DFT results

Q: What does LDA give for the (0001) surface of hcp Au (P63/mmc) (9.6 Å film) (remark: doubtful)?
A: The N(E) within ~0.2 eV of E_F is 0.299 states/eV per atom.

Task: estimate the MS2 result for an As_{Se} center in MoSeTe (P-6m2) (25% As) (remark: doubtful).
Answer: net magnetic moment of the simulation cell (spin only) 0.255 μB and maximum site-projected spin moment 0.148 μB

Task: estimate the GGA-PBE result for KTiO3 (Pmm2).
Answer: N(E) within ~0.4 eV of E_F 0.523 states/eV per atom

Q: What does r2SCAN+rVV10 give for a neutral Pt_{Sb} center in pyrite-type platinum diantimonide (24-atom cell, Sb-rich) (remark: doubtful: it includes the strain energy of another functional's geometry)?
A: The defect formation enthalpy ΔH_f is 3.44 eV.

Task: estimate the r²SCAN result for a neutral Si_{Ge} center in GeSi5 (Cmc2_1) (36-atom cell, Ge-rich).
Answer: defect formation enthalpy ΔH_f -0.18 eV

Task: estimate the HSE06@PBE result for a (100)-oriented surface of ordered Ge0.4Si0.6 (C2/m) (5.7 Å film, hydrogen-capped).
Answer: ionization potential 5.32 eV

Q: What does rev-vdW-DF2 give for the (110) surface of C49 TiSi2 (Cmcm) (10.3 Å film)?
A: The N(E) within ~0.2 eV of E_F is 0.464 states/eV per atom.

Q: What does GGA-PBEsol give for a neutral Al_{In} center in ordered In0.5Al0.5P0.5Sb0.5 (Pmm2) (32-atom cell, from the pure elements)?
A: The defect formation enthalpy ΔH_f is -0.36 eV.

Q: What does WC give for the (001) surface of rock-salt TiN (Fm-3m) (10.5 Å film)?
A: The E_vac − E_F is 2.76 eV.
When TiN (Fm-3m) is measured, the work function is 4.5 eV.

Q: What does GGA-PBEsol give for CdHfAs2O8 (I-4m2) (remark: doubtful)?
A: The hole effective mass m_h* harmonically averaged over directions is 1.043 m₀.

Task: estimate the GFN1-xTB (tight binding) result for a neutral Mo_{Nb} center in NbMoSe2S2 (P3m1) (24-atom cell).
Answer: N(E) within ~0.4 eV of E_F 0.407 states/eV per atom

Q: What does rev-vdW-DF2 give for Al2Ga2PAs2Sb (Cm)?
A: The hole effective mass m_h* harmonically averaged over directions is 0.158 m₀.